Computed values

Q: What does r2SCAN+rVV10 give for tetragonal AuSn4Te5 (space group #139)?
A: The ε_1 at 633 nm is -24 and the imaginary part of the dielectric function at 633 nm is 42.

Task: estimate the r2SCAN+rVV10 result for rhombohedral As16Te3 (space group #166).
Answer: ε_1 at 633 nm 7.8 and imaginary part of the dielectric function at 633 nm 35